First-principles data

formula	space group	case	method	remark	result
amorphous In-Ga-Zn oxide (In:Ga:Zn = 2:3:1)	-	Ga atom (bonded to 4 O; 3.43 Å from the defect) at an O vacancy holding one H (charge +1; as H on metal; the missing O was bonded to 1 In, 2 Ga and 1 Zn; nearest metals Ga at 2.0 Å, Ga at 2.2 Å, Zn at 2.2 Å, In at 2.6 Å and Ga at 2.9 Å)	r2SCAN	not checked against measurements; a learned potential made the glass; includes a lasting rearrangement of the glass; without the cell's charged background, about 0.2 eV higher per unit of positive charge; with the core hole its sign may differ	initial-state Ga 1s binding-energy shift (relative to its element's mean in the defect-free film) -0.14 eV; initial-state Ga 1s binding-energy shift (relative to the same atom without the defect) 0.15 eV
amorphous Al2O3 with 7.2 F per nm²	-	etch step *AlF2 + *O + HF(g) + H2O(g) → *AlF2-F + *O-H + H2O(g) (HF splitting its H-F bond over AlF2 and O, with H2O as the proton's relay), at a site with one Al that starts bonded to F at 1.65, F at 1.72, O at 1.79 and O at 1.82 Å, 1.11 nm² cell	HSE06-D3(BJ)//r2SCAN+rVV10	not checked against measurements; one patch of a glass that a learned potential made; one site of one small amorphous model; other bonds change too; the surface is metastable, as it has a lower form	reaction energy (from the separated reactants to the separated products) -0.59 eV; reaction energy (from the separated reactants to the separated products, at the best site found) -1.94 eV; reaction energy (from the separated reactants to the adsorbed products, before desorption) -1.52 eV
monoclinic HfO2	P21/c	C on O's site next to interstitial H, charge -1, at a 4-fold site of O, C1 symmetry, local vibrational mode: the highest of 2, mainly a stretch of C-H	r2SCAN	-	harmonic wavenumber 2922 cm-1; harmonic wavenumber (D in place of the defect's H) 2150 cm-1; harmonic wavenumber (¹³C in place of ¹²C at the defect's C) 2913 cm-1
glassy InGaZnO4	-	In atom (bonded to 5 O; 3.30 Å from the defect) at an O vacancy holding one H (charge +1; as H on metal; the missing O was bonded to 1 Ga and 2 Zn; nearest metals Zn at 1.9 Å, Zn at 2.1 Å, Ga at 2.1 Å, Zn at 2.8 Å and In at 3.3 Å)	LAK on r2SCAN geometries	such values missed their lab check, which had only other elements; a learned potential made the glass; includes a lasting rearrangement of the glass	quadrupole coupling C_Q of ¹¹⁵In -229 MHz
isolated slab with 8 metal-atom layers built from bulk ferroelectric Pca21 ZrO2 in the (011) orientation	-	polar axis c, in-plane lattice relaxed, with areas as cut, bare, faces named by its polarization as cut	r2SCAN+rVV10	not checked against measurements	energy of the crystal that it was cut from relative to the bulk monoclinic (P21/c) phase 34.8 meV per cation
gas-phase dissociation SiF3(hfac) → SiF2(hfac) + F	-	hfac: hexafluoroacetylacetonato	ωB97M-V//ωB97X-D3(BJ)	not checked against measurements	bond dissociation energy at 0 K 4.46 eV
Si–N scission reaction between F⁻ and a water-solvated silicon nitride cluster (SiH(OH)2-NHSiH3)	-	3 further explicit waters, etchant at 1 mol/L, associative path	PBE0-D3(BJ)/SMD//B3LYP-D4	this method missed its lab check; ωB97M-V's Si-N barriers are far below those from measured etch rates	Gibbs energy barrier at 25 °C (largest rise from the reactants or any minimum reached first) 57.8 kJ/mol; log10 of the Eyring rate per bond in s⁻¹ (25 °C, 1 mol/L of etchant) 2.7
Mo	#229	[0-11]-oriented step edge, as found on vicinal surfaces inclined toward (100), on the (211) face, unreconstructed, one layer high, from the vicinal (311) surface with terraces 7.2 Å wide, for the Mo atom with 7 neighbours within 3.25 Å	PBEsol	-	outward displacement from the bulk site (normal to the vicinal surface) -0.22 Å; mean change in its bond lengths from the bulk -3.7 %; centre of its occupied d states (relative to the Fermi level) -2.07 eV
isolated neutral K–Sb diatomic system	-	lowest electronic state found, spin-unrestricted	scalar-relativistic r2SCAN	-	net number of unpaired spins (0.7 Å apart) 4; net number of unpaired spins (0.8 Å apart) 4; net number of unpaired spins (0.9 Å apart) 2; net number of unpaired spins (1 Å apart) 0.00; net number of unpaired spins (1.1 Å apart) 0.00; net number of unpaired spins (1.2 Å apart) 0.00
rutile GeO2	#136	H_{i}–Ga_{Ge} pair, charge 0, C1 symmetry, local vibrational mode: the highest of 3, mainly a stretch of O-H	r2SCAN	-	isotope shift of the harmonic wavenumber (D in place of the defect's H) -920.8 cm-1; harmonic H/D wavenumber ratio (D in place of the defect's H) 1.374; isotope shift of the harmonic wavenumber (¹⁸O in place of ¹⁶O at an O 0.98 Å from the defect's H) -10.9 cm-1
PbCl2 → PbCl + Cl (gas phase)	-	-	B2GP-PLYP-D3(BJ)//ωB97X-D3(BJ)	not checked against measurements	bond dissociation energy at 0 K 3.38 eV
Cl-atom loss on electron ionization of gaseous HfCl2(NH2) (products: HfCl(NH2)⁺ + Cl + 2 e⁻)	-	-	r2SCAN-D4//ωB97X-D3(BJ)	not checked against measurements	thermochemical threshold energy at 0 K 12.19 eV